Calculated properties

AsPO5 (space group P212121) by G0W0 with the Bethe-Salpeter equation (from r2SCAN) => theoretical optical gap E_opt from G_0W_0 plus the Bethe-Salpeter equation 5.04 eV, lowest zero-momentum exciton energy E_X (G0W0/BSE) 5.06 eV, theoretical exciton binding energy included in the optical gap 0.87 eV
wurtzite MgSe (space group P6_3mc) by G0W0 with the Wannier-Mott model (from r2SCAN) (remark: with the binding by the Wannier-Mott model) => theoretical optical gap E_opt from G_0W_0 plus the Bethe-Salpeter equation 4.47 eV, lowest zero-momentum exciton energy E_X (G0W0/BSE) 4.47 eV [experiment: MgSe (zinc blende, F-43m): band gap = 4.05 eV (300 K)]
KSi3As3 (space group Pbam) by G0W0 with the Wannier-Mott model (from r2SCAN) (remark: with the binding by the Wannier-Mott model) => theoretical optical gap E_opt from G_0W_0 plus the Bethe-Salpeter equation 2.29 eV, lowest zero-momentum exciton energy E_X (G0W0/BSE) 2.33 eV
tetragonal ordered Mg0.5Hg0.25Zn0.25S (space group I-42m) by G0W0 with the Wannier-Mott model (from r2SCAN) (remark: with the binding by the Wannier-Mott model) => theoretical optical gap E_opt from G_0W_0 plus the Bethe-Salpeter equation 3.22 eV, lowest zero-momentum exciton energy E_X (G0W0/BSE) 3.22 eV
orthorhombic GaLiO2 (space group Pna2_1) by G0W0 with the Bethe-Salpeter equation (from r2SCAN) => theoretical optical gap E_opt from G_0W_0 plus the Bethe-Salpeter equation 5.72 eV, lowest zero-momentum exciton energy E_X (G0W0/BSE) 5.72 eV, theoretical exciton binding energy included in the optical gap 0.48 eV [experiment: band gap = 5.2 eV]
cubic NbDyRa2O6 (space group Fm-3m) by G0W0 with the Bethe-Salpeter equation (from r2SCAN) (remark: 4f levels left out) => theoretical optical gap E_opt from G_0W_0 plus the Bethe-Salpeter equation 4.09 eV, lowest zero-momentum exciton energy E_X (G0W0/BSE) 4.09 eV, theoretical exciton binding energy included in the optical gap 0.76 eV
Ca3CdTe4 (space group P-43m) by G0W0 with the Bethe-Salpeter equation (from r2SCAN) => theoretical optical gap E_opt from G_0W_0 plus the Bethe-Salpeter equation 3.29 eV, lowest zero-momentum exciton energy E_X (G0W0/BSE) 3.29 eV, theoretical exciton binding energy included in the optical gap 0.23 eV
triclinic BiK3O4 (space group P-1) by G0W0 with the Bethe-Salpeter equation (from r2SCAN) => theoretical optical gap E_opt from G_0W_0 plus the Bethe-Salpeter equation 2.43 eV, lowest zero-momentum exciton energy E_X (G0W0/BSE) 2.46 eV, theoretical exciton binding energy included in the optical gap 1.30 eV